| formula | system | method | remark | binding energy E_b of the iridium 4f7/2 level with respect to the Fermi energy after calibration to one experimental line [eV] | Ir 4f7/2 BE shift from the substrate signal [eV] |
|---|---|---|---|---|---|
| uncovered (111) face of iridium | surface Ir atom (bonded to H and 9 Ir; level with the adsorbate-free surface's top heavy atom; one of 2 alike) beside reacted SiH(NMe2)3 (split into C6H18N3Si (on Ir) and H (on Ir)), adsorbed at an areal density of 0.98/nm² | PBEsol ΔSCF on r2SCAN+rVV10 geometries | its lab check passed, but had no case like this; other products may be lower | 60.35 | -0.46 |